Calculated properties

hexagonal LaLuO$_3$ in P$\bar{6}$m2, no. 187 by PBEsol => ε$_∞$ (isotropic average) 3.743, direction-averaged n(0) 1.935, optical anisotropy Δn (n$_e$ − n$_o$) 0.275
ottemannite (Sn2S3) in Pnma, +0.5% uniaxial strain along [010] by TASK => calculated E$_g$^dir 1.643 eV